{"compound": "an isolated pair of neutral Pd and Lu atoms", "system": "lowest electronic state found", "method": "scalar-relativistic r²SCAN", "HOMO eigenvalue at an interatomic distance of 0.8 Å [eV]": -3.56, "HOMO eigenvalue at an interatomic distance of 0.9 Å [eV]": -3.52, "HOMO eigenvalue at an interatomic distance of 1 Å [eV]": -3.48, "HOMO eigenvalue at an interatomic distance of 1.1 Å [eV]": -3.37, "HOMO eigenvalue at an interatomic distance of 1.2 Å [eV]": -3.25, "HOMO eigenvalue at an interatomic distance of 1.3 Å [eV]": -3.12}
{"compound": "Ge-Ge bond cleavage in Ge(GeH3)(OH)2-GeH3 (a cluster model of germanium) by H2F3⁻ in aqueous solution", "system": "explicit solvation by 3 further H2O, 1 mol dm⁻³ etchant, by an associative mechanism", "method": "ωB97M-V/C-PCM//B3LYP-D4", "remark": "this method missed its lab check", "relative free energy of the product complex (PC) at 25 °C, with the sum of the isolated reactants set to zero [kJ mol⁻¹]": 5.3}
{"compound": "gas-phase dissociative ionization e⁻ + SnMe3Cl → SnMe3 + Cl⁺ + 2 e⁻", "method": "ωB97M-V//ωB97X-D3(BJ)", "remark": "not checked against measurements", "thermochemical threshold E_th(0 K) [eV]": 17.27}
{"compound": "NbPZr", "space_group": "No. 62", "system": "geometry optimized at the r²SCAN level, axis convention b < a < c", "method": "r²SCAN + Boltzmann transport with a constant mean free path", "remark": "this method missed its lab check; the bands' parts of the mean Hall coefficient nearly cancel, so unequal scattering could change even its sign", "apparent carrier density 1/(e·abs(⟨R_H⟩)) at 295 K [×10²² cm⁻³]": 1.51, "Hall mobility per nm of mean free path at 295 K [cm² V⁻¹ s⁻¹]": 2.12}
{"compound": "methylated a-SiO2 representing SiOCH, with surface densities of 2.8 nm⁻² for Si-CH3 and 1.4 nm⁻² for OH", "system": "reaction O-H* + Ru(cymene)(chd) → O-Ru(cymene)(chd·H)* (Ru(cymene)(chd) = (1,3-cyclohexadiene)(p-cymene)ruthenium) at a full inhibitor layer of bis(dimethylamino)dimethylsilane (bound by SiMe2(NMe2)2 + H* → SiC4H12N* + C2H7N; 0.7 per nm²), 10 Pa gas pressure, 1.45 nm² cell", "method": "transition-state theory on r²SCAN+rVV10", "remark": "not checked against measurements; from a constrained structure, not a true saddle; one patch of a glass that a learned potential made; the product can fall back, so it assumes a further step that takes 1 s; the slab may have a lower form; with estimated vibrations", "log10 of the site-normalised net rate (s⁻¹) at 150 °C, parallel reactions not considered": -16.7, "log10 of the site-normalised net rate (s⁻¹) at 250 °C, parallel reactions not considered": -14.2, "log10 of the site-normalised net rate (s⁻¹) at 350 °C, parallel reactions not considered": -13.8}
{"compound": "Br atom elimination from SnFBr upon gas-phase electron capture to leave the SnF⁻ anion", "method": "PBE0-D3(BJ)//ωB97X-D3(BJ)", "remark": "not checked against measurements", "thermochemical threshold E_th(0 K) [eV]": 2.34}
{"compound": "splitting of CH2C(CH)N* into CH2CN* and CH* on the TaSi2(10-12) surface with silicon as the outermost layer", "method": "harmonic transition-state theory on r²SCAN+rVV10//rev-vdW-DF2", "remark": "the same calculation in rev-vdW-DF2 missed its lab check on barriers", "log10 k_f(200 °C) in s⁻¹": 6.0, "log10 k_f(300 °C) in s⁻¹": 7.3, "log10 k_f(400 °C) in s⁻¹": 8.2, "common logarithm of the rate constant of the back reaction in s⁻¹ per site, at 300 °C and unit coverages": 9.0}
{"compound": "reaction of adsorbed cyclo[C(C(C)(CH3))CHCHC(CH)CHCH] with adsorbed O to adsorbed cyclo[C(C(C)(CH3))CHCHC(C)CHCH] and OH on Ru(10-11)", "method": "rev-vdW-DF2", "remark": "this method missed its lab check", "reaction barrier referenced to the separately adsorbed reactants [eV]": 1.25}